{"compound": "P6_3/mmc Tc(0001) on Pmmn CuTe(001)", "method": "r2SCAN+rVV10", "work of separation (WoS) [J m⁻²]": 1.72, "closest atomic contact across the interface [Å]": 2.69, "contact potential difference Φ(Tc) − Φ(CuTe) [eV]": 0.119}